amorphous SiO2 surface with 4.1 OH groups per nm², band of the Si-O stretch of O bonded to Hf and Si (mixed with the Si-O stretch of OH bonded to Si; the lower in wavenumber of 2 such; 4 modes per cell) at the reacting site after the step O-H* + (O)2Hf(C5H5)(NMe2)* → (O)3Hf(C5H5)* + HNMe2 (earlier: HfCp(NMe2)3 binds at O-H and loses NMe2 as HNMe2, then the grafted group loses NMe2 as HNMe2 to another O-H), cell covering 1.5 square nanometres; r2SCAN+rVV10 (remark: such values missed their lab check in r2SCAN+rVV10; one small patch, and a learned potential made the glass; the product may have lower forms); intensity-weighted band center in the harmonic approximation 945 cm⁻¹; harmonic freq. (deuterated, H → D) 940 cm⁻¹
β-Si3N4(0001) with 6.0 NH2/nm² and 6.0 NH/nm², band of the Si-N stretch of NH2 bonded to Si (3 modes per cell) at the reacting site before the step N-H* + Si(nPr)(OMe)3 → N-Si(nPr)(OMe)2* + MeOH, cell covering 1.5 square nanometres; rev-vdW-DF2 (remark: such values missed their lab check in r2SCAN+rVV10); intensity-weighted band center in the harmonic approximation 810 cm⁻¹
bare molybdenum (110) substrate, band of the bend of CH bonded to two C and two Mo (the 7th highest in wavenumber of 7 such; 3 modes per cell) at the reacting site before the step C5H5* → C5H4* + H* (earlier: Cp is adsorbed alone), cell covering 1.1 square nanometres; r2SCAN+rVV10 (remark: such values missed their lab check in r2SCAN+rVV10); intensity-weighted band center in the harmonic approximation 771 cm⁻¹; harmonic freq. (deuterated, H → D) 611 cm⁻¹
wurtzite GaN, Na atom occupying a Ga lattice site (NaGa), charge -1, Cs but nearly C3v symmetry, local vibrational mode: the highest of 8, mostly of atoms other than the defect's Na; DFT (r2SCAN) (remark: a nearby empty level may soften the modes too much; may lie within the host's longitudinal optical band); ω_harm 765 cm⁻¹
w-AlN, N–N complex (N_i–N_i), charge -2, Cs symmetry, local vibrational mode: the 2nd highest of 2, an asymmetric N-N-Al stretch; HSE06 at r2SCAN's lattice; ω_harm 1071 cm⁻¹
hydroxylated (-111) surface of monoclinic HfO2 with 2.3 terminal OH/nm² and 2.3 bridging OH/nm², band of the antisymmetric Hf-O stretch of OH bonded to two Hf (one mode per cell) at the reacting site after the step O-H* + HfI4 → O-HfI3* + HI, cell covering 1.3 square nanometres; r2SCAN+rVV10 (remark: such values missed their lab check in r2SCAN+rVV10; the product may have lower forms; less sure, as it couples to atoms that were held); harmonic vibrational wavenumber ν̃ 467 cm⁻¹
bare ruthenium (0001) substrate, band of the skeletal bend at N bonded to two C and two Ru (mixed with the rock of CH3 bonded to N; the higher in wavenumber of 2 such; one mode per cell) at the reacting site before the step SiMe3* → SiMe2* + Me* (earlier: SiMe3(NMe2) dissociates at its bond to NMe2), cell covering 1.0 square nanometres; rev-vdW-DF2 (remark: such values missed their lab check in r2SCAN+rVV10); harmonic vibrational wavenumber ν̃ 500 cm⁻¹
bare tungsten (110) substrate, band of the rock of CH3 bonded to N (the highest in wavenumber of 3 such; one mode per cell) at the reacting site after the step SiMe3(NMe2) → SiMe3* + NMe2*, cell covering 1.1 square nanometres; rev-vdW-DF2 (remark: such values missed their lab check in r2SCAN+rVV10; the product may have lower forms); harmonic vibrational wavenumber ν̃ 1150 cm⁻¹